Simulation summary

When an O atom (bonded to 2 Ga at 1.81 to 1.83 Å) in amorphous In-Ga-Zn oxide (In:Ga:Zn = 3:2:1) (defect-free, quenched sample 1) is calculated with r2SCAN with semicore states (remark: such values missed their lab check; a learned potential made the glass), the C_Q(¹⁷O) is 4.90 MHz.

We ran DFT (PBEsol) on Ag at the Σ13 (431)[-111] symmetric tilt grain boundary in bcc Mo (one solute atom per 1.01 nm²) (remark: only its sign in r2SCAN was checked against measurements) and found that its Rice-Wang change in cleavage work per impurity atom (negative when embrittling), impurity left in place on cleavage is -0.97 eV.

We ran DFT (r2SCAN) on a W dopant on a Zr site in baddeleyite (ZrO<sub>2</sub>) and found that its shortest W–O separation, defect charge -1 is 2.04 Å, its off-centre displacement of the W atom at charge -1 is 0.10 Å, its shortest W–O separation, defect charge -2 is 2.08 Å and its off-centre displacement of the W atom at charge -2 is 0.16 Å.

We ran scalar-relativistic MP2 on the isolated neutral N–Ag diatomic system (lowest electronic state found, relative to the separate atoms) (remark: not checked against measurements) and found that its interatomic potential at 1.6 Å is 1.123 eV, its interatomic potential at 1.8 Å is -0.419 eV and its interatomic potential at 2 Å is -0.673 eV.

When Te_Ir at the ISF on the (111) plane in cubic Ir in Fm-3m, no. 225 is calculated with DFT (r2SCAN), the tellurium Bader net charge at the nearest site to the fault plane is 0.73 e, the nearest-neighbour distance of Te at the site closest to the fault plane is 2.756 Å, the Bader charge on Te in the bulk-like region far from the fault is 0.72 e, the nearest-neighbor distance of Te far from the fault is 2.756 Å and the relaxation volume at a bulk-like site far from the fault plane is 5.9 Å^3.

When TDMAH adsorbed on clean Pd(111) (coverage 0.95 per nm², intact) is calculated with r2SCAN+rVV10, the shortest adsorbate–surface Hf–Pd distance is 2.74 Å, the shortest adsorbate–surface N–Pd distance is 2.09 Å, the largest Δd(Hf-N) on adsorption is 0.289 Å and the largest Δd(C-N) on adsorption is 0.020 Å.

When the reaction Ni(dmap)2* + H* → Ni(dmap)* + Hdmap* on Ni-terminated δ-Ni2Si(100) (axes b < a < c) (Hdmap: 1-dimethylamino-2-propanol, dmap: 1-dimethylamino-2-propoxide) is calculated with optB88-vdW//rev-vdW-DF2 (remark: the same calculation in rev-vdW-DF2 missed its lab check; a lower path, on which other bonds change too, may exist; only an estimate, as no saddle converged), the activation barrier from reactants adsorbed at infinite separation is 1.22 eV.

When Al<sub>0.83</sub>Sc<sub>0.17</sub>N (wurtzite), La content 12.5% of cation sites (stress-free, one quasi-random Al34Sc8La6N48 cell, single domain) is calculated with DFT (r2SCAN) (remark: not checked against measurements), the elastic stiffness coefficient c11 (Voigt notation) is 251 GPa, the elastic stiffness coefficient c12 (Voigt notation) is 132 GPa, the elastic stiffness coefficient c13 (Voigt notation) is 112 GPa, the elastic stiffness coefficient c33 (Voigt notation) is 236 GPa and the elastic stiffness coefficient c44 (Voigt notation) is 78 GPa.

We ran r2SCAN+rVV10//rev-vdW-DF2 on the reaction Rh(acac)3(g) + 57/4 O2(g) → Rh(s) + 9 CO2(g) + 6 CO(g) + 21/2 H2O(g) (acac: acetylacetonate) (remark: this method missed its lab check, putting depositions too far uphill) and found that its reaction energy (electronic) is -50.09 eV, its reaction Gibbs energy at 200 °C with all gaseous species at partial pressures of 1 bar is -57.62 eV, its reaction Gibbs energy at 300 °C with all gaseous species at partial pressures of 1 bar is -59.13 eV and its reaction Gibbs energy at 400 °C with all gaseous species at partial pressures of 1 bar is -60.64 eV.

We ran hybrid DFT (HSE06) on an Al dopant on a Hf site complexed with a F dopant on an O site in orthorhombic HfO<sub>2</sub> in Pca2<sub>1</sub>, no. 29 (in its lowest form at each charge) (remark: its two charges lie on unlike sites or axes; not checked against measurements) and found that its Fermi level above E<sub>V</sub> at which the stable charge state changes between 0 and -2, for a hydrostatic volume change of -1.5% is 5.578 eV, its Fermi level above E<sub>V</sub> at which the stable charge state changes between 0 and -2, for a hydrostatic volume change of +1.5% is 5.598 eV, its defect level E(0/-2) − E<sub>v</sub>, (001) biaxial strain of -2% is 5.613 eV, its defect level E(0/-2) − E<sub>v</sub>, (001) biaxial strain of +2% is 5.566 eV, its (0/-2) charge transition level above the VBM at -1% strain under uniaxial stress along [100] is 5.554 eV and its (0/-2) charge transition level above the VBM at +1% strain under uniaxial stress along [100] is 5.614 eV.

We ran rev-vdW-DF2//r2SCAN+rVV10 on the reaction C3H9Si* + H2 → C3H10Si + H* at a full inhibitor layer of (dimethylamino)trimethylsilane (bound by SiMe3(NMe2) → SiC3H9* + C2H6N*; 1.3 per nm²) on bare C54-TiSi<sub>2</sub>(001) slab (1.57 nm² cell) (remark: r2SCAN+rVV10 missed its lab check on layers' densities and losses; a higher saddle may lie on the way; the slab has a lower form) and found that its apparent barrier (transition state vs. separated reactants) is 0.22 eV.

We ran r2SCAN+rVV10 on a Cl atom (bonded to B, and to Ga of the surface) of intact adsorbed BCl3 on clean a-InGaZnO<sub>4</sub> slab (coverage 0.86 per nm²) (remark: one small patch, and a learned potential made the glass; partly dissociated, with a bond stretched by over 18%; at best metastable, as a reacted form is lower) and found that its r(Cl-B) is 2.07 Å, its Cl(adsorbate)-Ga(surface) bond distance is 2.38 Å and its height relative to the topmost heavy atom of the surface before adsorption is -0.1 Å.

When the isolated neutral F–Ar diatomic system (lowest electronic state found, classical scattering by the repulsive part of the potential, Ar striking F at rest, by laboratory energy) is calculated with scalar-relativistic r2SCAN (remark: not checked against measurements), the nuclear stopping cross section at 310 eV is 293 eV Å², the nuclear stopping cross section at 931 eV is 514 eV Å², the nuclear stopping cross section at 3103 eV is 780 eV Å² and the nuclear stopping cross section at 9308 eV is 928 eV Å².

When the gas-phase dissociative ionization e⁻ + NbCl4(SMe) → NbCl3(SMe)⁺ + Cl + 2 e⁻ is calculated with ωB97M-V//ωB97X-D3(BJ) (remark: not checked against measurements), the E<sub>th</sub> (thermochemical, 0 K) is 10.41 eV.

When the reaction Ru(tmm)(CO)3 → Ru(tmm)(CO)2* + CO (Ru(tmm)(CO)3 = tricarbonyl(trimethylenemethane)ruthenium) on β-Si<sub>3</sub>N<sub>4</sub>(0001) surface with OH and NH densities of 6.0 and 6.0 nm⁻², respectively (1.50 nm² cell, gas at 10 Pa) is calculated with transition-state theory on rev-vdW-DF2//r2SCAN+rVV10 (remark: not checked against measurements; the slab has a lower form; with estimated vibrations), the Arrhenius desorption energy E<sub>des</sub> of the gaseous product, T = 250 °C is 0.16 eV and the log10(k<sub>des</sub>/s⁻¹) of the gaseous product at 250 °C is 12.0.

When the oxygen vacancy near the interface between nitrided SiO<sub>2</sub> and the polar faces of 4H-SiC (2.0 Å into the amorphous SiO2 from interface 1, the Si face, (0001), of 4H-SiC against nitrided SiO2, at a site bonded to 2 Si) is calculated with TASK (remark: one site in one model; shallow levels aren't counted; probably a metastable form), the stable charge state at the VBM of 4H-SiC is 2 e.

We ran DFT (r2SCAN) on an SnS-type monolayer of SnS (at +4% strain along the zigzag axis with the other axis held, relaxed from a polar start) (remark: not checked against measurements) and found that its calculated band gap is 2.07 eV.

When the reaction Al(C2H5)(Cp)* → Al(Cp)* + C2H5* on Al/Ni-terminated NiAl(110) is calculated with harmonic transition-state theory on optB88-vdW//rev-vdW-DF2 (remark: the same calculation in rev-vdW-DF2 missed its lab check on barriers), the log10 of the forward rate constant in s⁻¹ at 200 °C is 8.1, the log10 of the forward rate constant in s⁻¹ at 300 °C is 8.7, the log10 of the forward rate constant in s⁻¹ at 400 °C is 9.2 and the log10(k<sub>rev</sub>/s⁻¹) at 300 °C, per site at unit coverages is 8.9.

When the reaction GeH2(g) → GeH2* (addition to dangling bonds; the Ge atom bridges the two sites) at the two atoms of one dimer (bare Si and bare Si) on otherwise hydrogen-terminated Si(001) 2x1 surface (2.36 nm² cell) is calculated with rev-vdW-DF2//r2SCAN+rVV10 (remark: not checked against measurements; one of the step's bonds has already formed), the adsorption energy before reaction, E(adsorbed) − E(separated) is -1.63 eV.

We ran r2SCAN with spin–orbit coupling on NbPSe in Immm (r2SCAN structure, axes a < b < c) and found that its mean Fermi velocity v<sub>F</sub> is 4.30 ×10⁵ m/s.

When a free-standing (10-10) nanofilm (thickness 0.51 nm) of hexagonal TaN in P-6m2, no. 187 (4 atomic layers, unlike faces with the top one Ta-terminated, 300 K, current along [1-210]) is calculated with PBEsol on rescaled r2SCAN geometries (remark: not checked against measurements; a lower magnetic state may have been missed), the conductance per unit width in the ballistic limit (Fermi energy shifted by -0.2 eV) is 6.61 G₀/nm, the conductance per unit width in the ballistic limit (Fermi energy shifted by -0.1 eV) is 6.23 G₀/nm, the conductance per unit width in the ballistic limit (Fermi energy shifted by +0.1 eV) is 5.28 G₀/nm and the conductance per unit width in the ballistic limit (Fermi energy shifted by +0.2 eV) is 5.60 G₀/nm.

We ran DFT (r2SCAN) on a free-standing (110) nanofilm (thickness 2.34 nm) of cubic Ta in Im-3m, no. 229 (10 atomic layers, 300 K, current along [1-1-1]) (remark: not checked against measurements) and found that its Sharvin conductance per unit width is 41.9 G₀/nm, its specific ballistic conductance G<sub>b</sub>/A is 1.39 ×10¹⁵ S/m², its ballistic conductance per unit area relative to bulk is 0.814 and its conductivity relative to bulk at the same constant relaxation time is 0.659.

We ran hybrid DFT (HSE06) on a B dopant on a Si site complexed with a N dopant on an O site in alpha-quartz SiO<sub>2</sub> (charge 0, spin 1, about C1 symmetry, nucleus: O with 1 B at 1.42 Å and 1 Si at 1.60 Å, 2.43 Å from the atom with the most spin) (remark: the ground state is unsure; HSE06, which gave the structure, may spread the hole too far) and found that its integrated p spin density inside the atomic PAW sphere is 0.027 electrons.

When a C atom (bonded to O and Mo, and to Ni of the surface) of intact adsorbed Mo(CO)6 on clean NiSi(010) (Pnma setting, b the shortest axis) (coverage 0.89 per nm²) is calculated with r2SCAN ΔSCF on r2SCAN+rVV10 geometries (remark: not checked against measurements; the thin slab distorts; the surface is metastable, as it has a lower form; at best metastable, as a reacted form is lower; a bond of the surface opens), the C 1s core-level shift (work function of the adsorbate-free surface added) with respect to C bound to O and Mo in gaseous molybdenum hexacarbonyl is -3.38 eV, the initial-state part of the C 1s shift (relative to C bonded to O and Mo in gaseous hexacarbonylmolybdenum, after adding the adsorbate-free surface's work function) is 0.22 eV and the final-state (screening) part of the C 1s shift (relative to C bonded to O and Mo in gaseous hexacarbonylmolybdenum, after adding the adsorbate-free surface's work function) is -3.60 eV.